Calculated properties

crystal & space group & case & functional & result \\
\hline
AuCu$_5$Sn$_4$ & P1 & neutral copper vacancy (V$_{Cu}$) (next to 2 Au, 3 Cu and 5 Sn), 30-atom supercell & HSE06 hybrid DFT & density of states within about 0.4 eV of the Fermi level 0.280 states/eV per atom \\
B$_4$Ni$_6$PdPt & Amm2 & - & HSE06 hybrid DFT & density of states within about 0.4 eV of the Fermi level 0.329 states/eV per atom \\
PtSeTe & P3m1 & - & mBEEF & density of states within about 0.4 eV of the Fermi level 0.336 states/eV per atom \\
MoNTa & P4/nmm & substitutional sodium on the tantalum site (Na$_{Ta}$), substituted fraction x = 1/8 & HSE06 hybrid DFT & density of states within about 0.4 eV of the Fermi level 0.216 states/eV per atom \\
MAX-phase AlNTi$_2$ & - & substitutional bismuth on the titanium site (Bi$_{Ti}$), substituted fraction x = 1/16 & r2SCAN meta-GGA & density of states within about 0.4 eV of the Fermi level 0.441 states/eV per atom \\
AlCoIrMg & F$\bar{4}$3m & substitutional zinc on the cobalt site (Zn$_{Co}$), substituted fraction x = 1/8 & r2SCAN meta-GGA & density of states within about 0.4 eV of the Fermi level 0.300 states/eV per atom; spin polarisation near the Fermi level -10.55 %; net spin moment of the cell 1.485 μB; largest spin moment on one atom 1.452 μB \\
Ca$_2$GaPt$_7$Si$_3$ & I$\bar{4}$m2 & substitutional lanthanum on the calcium site (La$_{Ca}$), substituted fraction x = 1/4 & r2SCAN meta-GGA & density of states within about 0.4 eV of the Fermi level 0.322 states/eV per atom \\
AgMnPt$_2$ & P4/mmm & neutral silver on the manganese site (Ag$_{Mn}$), 32-atom supercell & r²SCAN+rVV10 & density of states within about 0.4 eV of the Fermi level 0.462 states/eV per atom; spin polarisation near the Fermi level -2.02 %; net spin moment of the cell 4.524 μB; largest spin moment on one atom 4.106 μB \\
Ca$_2$InPd & P4/mmm & neutral calcium on the palladium site (Ca$_{Pd}$), 32-atom supercell & vdW-DF-cx & density of states within about 0.4 eV of the Fermi level 0.574 states/eV per atom \\
AgAu$_3$La$_2$Si$_4$ & P$\bar{4}$m2 & neutral silicon vacancy (V$_{Si}$) (site 2 of 3), 30-atom supercell & r²SCAN+rVV10 & density of states within about 0.4 eV of the Fermi level 0.339 states/eV per atom \\
Ba$_3$Ir$_4$Sr & Pm & - & optB88-vdW & density of states within about 0.4 eV of the Fermi level 0.562 states/eV per atom \\
Al$_4$CuRu$_3$ & Pmmm & substitutional zinc on the aluminum site (Zn$_{Al}$) (next to 6 Al and 8 Ru), substituted fraction x = 1/16 & HSE06 hybrid DFT & density of states within about 0.4 eV of the Fermi level 0.200 states/eV per atom \\